monoclinic ordered Sn0.5Ge0.25Si0.25O2 in No. 10, +2.25% biaxial strain in (001), no Poisson relaxation
functional: r2SCAN+D3(BJ)
electron effective mass: 0.21 m0

monoclinic ScLuSi2O7 in No. 5, biaxial ε∥ = -1.6%, (010) plane
functional: PBE
electron effective mass: 2.41 m0

α-PbO in P4/nmm
functional: LDA
electron effective mass: 0.29 m0

cubic tripotassium antimonide
functional: LDA
electron effective mass: 0.13 m0